{"compound": "Ti5NbC3", "space_group": "C2/m", "method": "r²SCAN", "shear modulus G [GPa]": 64, "modulus of elasticity in tension [GPa]": 167}
{"compound": "CuTi7(CO3)16", "space_group": "P-1", "method": "r²SCAN", "formation enthalpy [eV atom⁻¹]": -1.83}
{"compound": "Sc5Cu2Sb", "space_group": "I4/mcm", "method": "GGA-PBEsol", "theoretical density [g cm⁻³]": 4.96, "energy relative to competing phases [meV atom⁻¹]": 12, "DOS at the Fermi level [per eV per atom]": 1.11}
{"compound": "monoclinic Pd2Cu5", "space_group": "C2/c, #15", "method": "r²SCAN", "formation enthalpy [eV atom⁻¹]": -0.08}
{"compound": "monoclinic K2CeMnO4", "space_group": "P2/c, #13", "method": "r2SCAN+U", "bulk modulus [GPa]": 83}
{"compound": "trigonal Rb3Bi2I6Br3", "space_group": "P-3m1, #164", "method": "HSE", "computed bandgap [eV]": 2.50}
{"compound": "orthorhombic Cu2MgSiTeSe3", "space_group": "Pmn2_1, #31", "method": "r2SCAN+rVV10", "formation enthalpy [eV atom⁻¹]": -0.53}
{"compound": "orthorhombic Ce3CuSi2", "space_group": "Pnma, #62", "method": "r²SCAN", "remark": "the magnetic order is undecided", "largest site-resolved magnetic moment [μ_B]": 0.91, "magnetic polarization J [T]": 0.14, "absolute value of the spin polarization at E_F [%]": 47}
{"compound": "hexagonal ReOs", "space_group": "P-6m2, #187", "system": "compare: elements", "method": "DFT-LDA", "volume V calculated within the local density approximation (LDA) [Å3/atom]": 13.99, "formation energy in the local density approximation [eV atom⁻¹]": -0.086}
{"compound": "cubic Zr32N33", "space_group": "P-43m, #215", "system": "non-spin-polarized", "method": "r²SCAN", "formation enthalpy [eV atom⁻¹]": -1.87}
{"compound": "trigonal MgPd3Ga2", "space_group": "P-3m1, #164", "method": "r²SCAN", "shear modulus G [GPa]": 37, "modulus of elasticity in tension [GPa]": 101}
{"compound": "orthorhombic CsCuZrS3", "space_group": "Cmcm, #63", "system": "(130) surface plane", "method": "the study of adsorption in HSE06+D4 (starting from r2SCAN+rVV10's structures)", "adsorption energy of hydrogen from HSE06 with the D4 dispersion correction [eV]": 0.72}